| crystal | system | method | remark | reaction energy ΔE for taking up the ligand [eV] |
|---|---|---|---|---|
| AlF3 in amorphous form | reaction Al(C2H5)2* + F* + C2H6(g) → Al(C2H5)3* + HF(g) at a top Al atom (originally bonded to 5 F), surface area of 1.39 nm² per cell | ωB97M-V//r2SCAN+rVV10 | not checked against measurements; a state may be metastable; one site of one small amorphous model | 3.11 |
| MgO (100) surface, no adsorbates | reaction Mg(hfac)* + Hhfac(g) → Mg(hfac)2* + H* (on O) at a top Mg atom (originally bonded to 5 O), surface area of 1.41 nm² per cell | r2SCAN+rVV10 | not checked against measurements; a state may be metastable; crowded by its periodic images | -1.35 |
| fluorinated m-HfO2(-111) with 18.3 F/nm² | reaction Hf* + F* + SiI4(g) → HfI* + SiFI3(g) at a top Hf atom (originally bonded to already come out onto the surface, 6.3 Å from its site, and has 6 F), rebuilt surface geometry, in-plane cell area 1.31 nm² | HSE06-D3(BJ)//r2SCAN+rVV10 | not checked against measurements; the surface has many rebuilt forms, and lower ones may exist; the surface is metastable, as it has a lower form | -0.14 |
| fluorinated m-ZrO2(-111) with 18.0 F/nm² | reaction ZrI2* + F* + HI(g) → ZrI3* + HF(g) at a top Zr atom (originally bonded to already come out onto the surface, 6.4 Å from its site, and has 6 F), rebuilt surface geometry, in-plane cell area 1.33 nm² | RPBE//r2SCAN+rVV10 | not checked against measurements; a state may be metastable; the surface has many rebuilt forms, and lower ones may exist; the surface is metastable, as it has a lower form | 0.54 |
| clean Y2O3(111) surface of the bixbyite phase | reaction YCl3* + TMEDA(g) → YCl3(TMEDA)* (TMEDA = tetramethylethylenediamine) at a top Y atom (originally bonded to 5 O), surface area of 1.94 nm² per cell | HSE06-D3(BJ)//r2SCAN+rVV10 | not checked against measurements; a state may be metastable | 0.25 |
| MgF2 (110) surface | reaction Mg(acac)* + F* + Hacac(g) → Mg(acac)2* + HF(g) at a top Mg atom (originally bonded to 5 F), surface area of 1.58 nm² per cell | ωB97M-V//r2SCAN+rVV10 | not checked against measurements; a state may be metastable | 0.08 |
| fluorinated α-Al2O3(0001), θ(F) = 15.3 nm⁻² | reaction Al* + F* + SiCl4(g) → AlCl* + SiFCl3(g) at a top Al atom (originally bonded to 3 O and 3 F), surface area of 1.37 nm² per cell | rev-vdW-DF2//r2SCAN+rVV10 | not checked against measurements | 0.62 |
| SnF4 (001) surface | reaction Sn(CH3)* + F* + Al(CH3)3(g) → Sn(CH3)2* + AlF(CH3)2(g) at a top Sn atom (originally bonded to 6 F), surface area of 1.65 nm² per cell | HSE06-D3(BJ)//r2SCAN+rVV10 | not checked against measurements; a state may be metastable | -0.25 |